Within r²SCAN+rVV10, Ag₄HgCl₈ (space group P1̄, triclinic) is found to have a heat of formation of -0.64 eV/atom.

YbUPo₄ (space group Imm2, orthorhombic) was studied in r²SCAN+rVV10, where its mean atomic volume equals 33.3 Å³ per atom.

La₂AgAl₃ (space group Fmmm, orthorhombic) was studied in r2SCAN meta-GGA, where its interband part of Im ε(ω) at a photon energy of 0.5 eV equals 49, its interband part of Im ε(ω) at a photon energy of 0.75 eV equals 32, its interband part of Im ε(ω) at a photon energy of 1 eV equals 28, its interband part of Im ε(ω) at a photon energy of 1.25 eV equals 25, its interband part of Im ε(ω) at a photon energy of 1.5 eV equals 17 and its interband part of Im ε(ω) at a photon energy of 2 eV equals 16.

Within r²SCAN+rVV10, CsRb₂Bi₂Cl₉ (space group P3̄m1, trigonal) is found to have a density of states effective mass for electrons of 1.3 m_e, an effective density of states at the conduction band edge at 300 K of 3.6e+19 cm⁻³, an energy of the next conduction band above the lowest one of 0.00 eV, a valence-band hole effective mass of 1.2 m_e, a hole DOS mass m_dh of 2.2 m_e and a N_v at 300 K of 8.3e+19 cm⁻³.